Calculated properties

At the HISS+SOC level, YSrSi in #129 shows a calculated band-gap energy of 0.0 eV.
According to SCAN+rVV10, Rb4RhO4 in C2/m has a total magnetic moment per atom of 0.3 μ_B/atom.
According to HSEsol, AlSiTe in #166 has a calculated minimum direct band gap of 1.826 eV.
At the HSE06 level, ordered Si₀.₅Sn₀.₅ in #186 (biaxially strained by -1.5% in the (0001) plane, cell otherwise fixed) shows a calculated minimum direct band gap of 1.144 eV, a ΔE vs. the undeformed cell of 6.608 meV atom⁻¹ and an average of the two in-plane principal stresses (tension taken as positive) of -2.693 GPa.
At the PET-MAD-S 1.6 (machine-learned potential) level, V₃TiC₂N₂ in #139 shows a polycrystalline shear modulus in the Voigt-Reuss-Hill approximation of 134.2 GPa, a Hill-averaged Young's modulus of 341.5 GPa, a single-crystal elastic constant C11 of 550.6 GPa, a single-crystal elastic constant C12 of 101.5 GPa, a single-crystal elastic constant C13 of 104.5 GPa and a single-crystal elastic constant C33 of 530.3 GPa.
According to r2SCAN, Al₃PSb₂ in #156 has a cell length a of 4.190 Å, a lattice parameter c of 20.76 Å, a D_calc of 3.739 g/cm³ and an average nearest-neighbor distance of 2.529 Å.
At the PBEsol level, Ti2AgPtGa2 in P-6m2 shows a formation energy per atom of -0.5 eV per atom.
At the SevenNet-l3i5 (machine-learned potential) level, Li₂ZnSiS₄ in #31 shows a B_0 of 43 GPa.
At the PBEsol level, Ta₃Ti₂ in #166 (remark: without LO-TO splitting) shows a highest optical phonon frequency at Γ of 197 1/cm.
According to r2SCAN, Ga₃AlRh₄Y₂ in #38 has a mean bond length at the Al site for 5-fold coordination of 2.434 Å.
At the DD-r2SCANH level, MgAs₂O₆ in #162 shows a calculated band-gap energy of 7.1 eV.
At the r2SCAN level, Fe₂LaP₂ in #139 (at a pressure of 6 GPa) (remark: without LO-TO splitting) shows a highest optical phonon frequency at Γ of 447 1/cm.
According to r2SCAN, Mg2Zn2STe3 in Pmm2 has a cell length a of 4.287 Å, a b lattice parameter of 8.690 Å, a lattice parameter c of 6.089 Å, a D_calc of 4.350 g/cm³, an average nearest-neighbor distance of 2.550 Å and a shortest S–neighbor distance in the first coordination shell of 2.456 Å.
According to PET-OMAD-S (machine-learned potential), D0a Ni₃Nb (under uniaxial strain of +2% in the [010] direction) has a lowest optical phonon frequency at Γ (imaginary shown as negative) of 145.3 1/cm.
According to TM, CuIn2 in Fm-3m has a density of states N(E) averaged over approximately E_F ± 0.2 eV of 0.325 states/eV per atom and an average Fermi velocity of 12.64 10⁵ m/s.
At the HSE06 level, ordered Mg₀.₆Zn₀.₄O in #139 ([001], [100] shear strain component = +3.6%) shows a calculated band-gap energy of 4.0 eV.